Calculated properties

When Cd1 Hg2 S1 Te2 (space group Cmc21) is calculated with HSE06, the theoretical least direct gap is 0.66 eV, the theoretical band gap with spin-orbit coupling is 0.47 eV and the theoretical least direct gap with spin-orbit coupling is 0.47 eV.

We ran r2SCAN+U shifted to the HSE06 gap on At1 Ni1 O6 Ra1 (space group C2) and found that its refractive index at long wavelengths is 2.12, its electronic permittivity is 4.51, its refractive index at 589 nm is 2.41, its birefringence at long wavelengths is 0.220, its birefringence at 589 nm is 0.477 and its onset of direct absorption at 1 per μm is 2.12 eV.